Within r2SCAN+rVV10, ScSiTe3 [P-31m] is found to have an energy of formation of -0.80 eV/atom. Within r2SCAN+D4, La2MoO6 [I-42m] is found to have an energy of formation of -3.13 eV/atom. Within r2SCAN+D4, ZnGeCl4 [P21/c] is found to have an energy of formation of -1.14 eV/atom. Within DFT (r2SCAN), monoclinic molybdenum dioxide is found to have an energy of formation of -2.11 eV/atom. When MoO2 (P21/c) is measured, the formation enthalpy is -142.8 kcal/mol. MnFeN2 [P4/mmm] was studied in DFT (r2SCAN), where its energy of formation equals -0.24 eV/atom. Within r2SCAN+rVV10, Ni3TlIn2 [P6/mmm] is found to have an energy of formation of -0.12 eV/atom. Within DFT (r2SCAN), LaCo2H6 [P6/mmm] (non-spin-polarized) is found to have an energy of formation of -0.30 eV/atom. copper zinc germanium selenide (Cu2ZnGeSe4) [I-4] was studied in r2SCAN+rVV10, where its energy of formation equals -0.42 eV/atom. Within DFT (r2SCAN), TiPN3 [Cc] is found to have an energy of formation of -0.96 eV/atom. ZrIn3SiTe [P4/nmm] was studied in DFT (r2SCAN), where its energy of formation equals -0.42 eV/atom. InTaSe2 [P-6m2] was studied in r2SCAN+rVV10, where its energy of formation equals -0.75 eV/atom. Within r2SCAN+D4, 1T-platinum disulfide is found to have an energy of formation of -0.45 eV/atom. As measured, PtS2 (P-3m1) has a formation enthalpy of -108.8 kJ/mol, or -0.3759 eV/atom. Li2Cd3SiAs4 [C2] was studied in DFT (r2SCAN), where its energy of formation equals -0.39 eV/atom. Na7InS3 [I4/mmm] was studied in DFT (r2SCAN), where its energy of formation equals -1.05 eV/atom. YbCoGa5 [P4/mmm] was studied in DFT (r2SCAN), where its energy of formation equals -0.42 eV/atom. Within hybrid DFT (HSE06), NaZnP [Pnma] is found to have an energy of formation of -0.48 eV/atom. NaBaOs4P4 [Cmmm] was studied in DFT (r2SCAN), where its energy of formation equals -0.59 eV/atom. NaAlSiO4 [P1] was studied in r2SCAN+rVV10, where its energy of formation equals -2.98 eV/atom. When NaAlSiO4 (nepheline, P63) is measured, the formation enthalpy is -2092.1 kJ/mol (298 K, from the elements, adjusted for consistency with phase equilibria). ScHO [R-3m] was studied in DFT (r2SCAN), where its energy of formation equals -2.36 eV/atom. Within r2SCAN+rVV10, La3CdN [Pm-3m] is found to have an energy of formation of -0.85 eV/atom. Within DFT (r2SCAN), TaTc2Si [Fm-3m] is found to have an energy of formation of -0.54 eV/atom. Within DFT (r2SCAN), CuHg [Pm-3m] is found to have an energy of formation of 0.18 eV/atom. Within HSE06+D3, NaZn4AsTe3 [P63mc] is found to have an energy of formation of -0.50 eV/atom. ThCr2Si2-type YIr2Si2 was studied in r2SCAN+rVV10, where its energy of formation equals -1.17 eV/atom. Within DFT (r2SCAN), KNa2NbO4 [I-42m] is found to have an energy of formation of -2.42 eV/atom. Within DFT (r2SCAN), Co3Ge7 [Im-3m] is found to have an energy of formation of 0.04 eV/atom. L12 Pt3Zn [Pm-3m] was studied in DFT (r2SCAN), where its energy of formation equals -0.36 eV/atom. Within r2SCAN+rVV10, Na2ZnTe2 [C2/m] is found to have an energy of formation of -0.77 eV/atom. Within DFT (r2SCAN), Heusler Ni2TiAl is found to have an energy of formation of -0.64 eV/atom. Within DFT (PBE), NbVRe2 [Fm-3m] is found to have an energy of formation of -0.27 eV/atom. Li4MgP2 [R3m] was studied in hybrid DFT (HSE06), where its energy of formation equals -0.80 eV/atom. trifluoramine oxide (NOF3) [P63mc] was studied in r2SCAN+D4, where its energy of formation equals -0.57 eV/atom.